clean (100) surface of TiN, C atom (in C6H18N3Sn; bonded to 3 H and N; one of 6 alike) of reacted Sn(NMe2)4 (split into C6H18N3Sn (on Ti) and C2H6N (on Ti)), coverage 0.86 per nm² by RPBE ΔSCF on r2SCAN+rVV10 geometries (remark: its lab check passed, but had no case like this; other products may be lower; the hole is probably overscreened in this small cell) -> C 1s core-electron binding energy (CEBE) from EF on a scale anchored to one measured line 286.12 eV
tBuOH adsorbed on bare Mo(110), coverage 0.89 per nm², intact by rev-vdW-DF2 (remark: the same calculation in r2SCAN+rVV10 missed its lab check) -> adsorption energy (negative if bound) -1.03 eV
amorphous TiO2 film surface with an areal OH density of 4.1/nm², inhibitor layer of butylphosphonic acid (bound by BuPO3H2 + OH* → PC4H10O3* + H2O), 1.46 nm² cell by HSE06-D3(BJ)//r2SCAN+rVV10 (remark: r2SCAN+rVV10 missed its lab check on layers' densities and losses; one patch of a glass that a learned potential made) -> differential reaction energy per molecule between coverages of 0 and 0.7 nm⁻² -1.65 eV, differential reaction energy per molecule between coverages of 0.7 and 1.4 nm⁻² -1.42 eV, differential reaction energy per molecule between coverages of 1.4 and 2 nm⁻² -1.24 eV, differential reaction energy per molecule between coverages of 2 and 2.7 nm⁻² -1.74 eV, differential reaction energy per molecule between coverages of 2.7 and 3.4 nm⁻² -1.06 eV, differential reaction energy per molecule between coverages of 3.4 and 4.1 nm⁻² -0.11 eV
SiMe3(NHSiMe3) adsorbed on amorphous SiO2 with 4.1 F per nm², coverage 0.69 per nm², intact by rev-vdW-DF2//r2SCAN+rVV10 (remark: not checked against measurements; one small patch, and a learned potential made the glass; the surface is metastable, as it has a lower form) -> adsorption energy (negative if bound) -0.61 eV